SevenNet-l3i5 (machine-learned potential) gives RuCo$_{2}$PdSi$_{8}$ [P4/mmm] (remark: doubtful: it relaxed to a cell whose proportions differ from the given one's by over 8%) an energy of formation of -0.43 eV per atom. MACE-MPA-0 (machine-learned potential) gives Ge3SiO8 [Pmm2] an energy of formation of -2.02 eV per atom. DFT (r2SCAN) predicts that Zr$_{4}$GeP$_{7}$ [Pm] has an energy of formation of -1.03 eV per atom. MACE-MPA-0 (machine-learned potential) predicts that InSn$_{2}$N [P6$_{3}$/mmc] has an energy of formation of 0.31 eV per atom.